When neutral antisite Cu on the Al sublattice (Cu(Al)) in YCu3Al2 (P6/mmm) (periodic cell with 36 atoms) is calculated with PBEsol, the DOS near EF (about ±0.4 eV) is 0.473 states/eV per atom.
We ran r2SCAN+rVV10 on Ir-site Cu (Cu(Ir)) in Ca2RuIrSn4 (Amm2) (substituted fraction x = 1/4) and found that its DOS near EF (about ±0.4 eV) is 0.422 states/eV per atom.
When Fe substituting for Co (next to 9 Co and 3 Cu) in Co3Ni3Cu (R3m) (16.7% Fe) is calculated with PBEsol, the DOS near EF (about ±0.4 eV) is 1.149 states/eV per atom, the electron spin polarization in an energy window around EF is -53.65 %, the M_tot per cell is 13.75 μ_B and the maximum spin magnetic moment on a single atom is 2.053 μ_B.
We ran PBEsol on Ni2InO4 (I41/amd) and found that its DOS near EF (about ±0.4 eV) is 0.429 states/eV per atom, its electron spin polarization in an energy window around EF is 79.19 % and its maximum spin magnetic moment on a single atom is 1.153 μ_B.
We ran TM on Pd-site Ti (Ti(Pd)) in Pd2B (Pnnm) (substituted fraction x = 1/16) and found that its DOS near EF (about ±0.4 eV) is 0.335 states/eV per atom.
When Al substituting for Ga (site 1 of 5) in Ba2CuGa7 (C222) (1 in 21) is calculated with PBEsol (remark: doubtful), the DOS near EF (about ±0.4 eV) is 0.351 states/eV per atom.
We ran PBEsol on InSb (P4/nmm) and found that its DOS near EF (about ±0.4 eV) is 0.340 states/eV per atom.
When Sn4Si2Ge5N (Cm) (near configuration) is calculated with PBEsol, the DOS near EF (about ±0.4 eV) is 0.177 states/eV per atom.
We ran HSE06 on a neutral vacancy on the C sublattice (V(C)) (next to 1 Mo and 3 Si) in Ti2Si2MoC5 (R3m) (periodic cell with 40 atoms) and found that its DOS near EF (about ±0.4 eV) is 0.174 states/eV per atom.
We ran HSE06 on Zn substituting for Ga in Ti10Ga6C (P-31m) (1 in 18) and found that its DOS near EF (about ±0.4 eV) is 0.604 states/eV per atom.
When Cu3Sn (P63/mmc) is calculated with HSE03, the DOS near EF (about ±0.4 eV) is 0.220 states/eV per atom.
When CoNiSi (Pnma) is calculated with HSE06, the DOS near EF (about ±0.4 eV) is 0.533 states/eV per atom.
We ran PBEsol on Zr3Si2 (P4/mbm) and found that its DOS near EF (about ±0.4 eV) is 0.695 states/eV per atom.
We ran r2SCAN+SOC on a neutral vacancy on the N sublattice (V(N)) in Hf6Al2N (Fm-3m) (periodic cell with 36 atoms) and found that its DOS near EF (about ±0.4 eV) is 0.716 states/eV per atom.
When neutral antisite Zr on the Mo sublattice (Zr(Mo)) in HfZrMoN3 (P63mc) (periodic cell with 48 atoms) is calculated with HSE12s, the DOS near EF (about ±0.4 eV) is 0.363 states/eV per atom.
We ran r2SCAN on a neutral vacancy on the Ti sublattice (V(Ti)) (site 3 of 3) in Zr3Ta2Ti3Si8 (Pm) (periodic cell with 32 atoms) and found that its DOS near EF (about ±0.4 eV) is 0.410 states/eV per atom.